| crystal | space group | functional | mean interband ε2 from 800 to 2500 nm |
|---|---|---|---|
| Hf5PdSn3 intermetallic | P6_3/mcm, hexagonal | r²SCAN | 31 |
| Hf3Cu2Ga4 intermetallic | C2/m, monoclinic | r²SCAN | 26 |
| TiCo6Si6 | P6/mmm | r²SCAN | 33 |
| YZn2Ga intermetallic | Amm2, orthorhombic | r²SCAN | 34 |
| yttrium tantalum rhodium germanide Y2TaRh4Ge3 | P-4m2, tetragonal | r²SCAN | 30 |
| Zr2Fe2Al intermetallic | Cmmm, orthorhombic | r²SCAN | 34 |
| lanthanum gold zinc silicide La2Au3ZnSi4 | P-4m2, tetragonal | r²SCAN | 35 |
| tantalum molybdenum nitride Ta3Mo3N4 | P4mm, tetragonal | r²SCAN | 26 |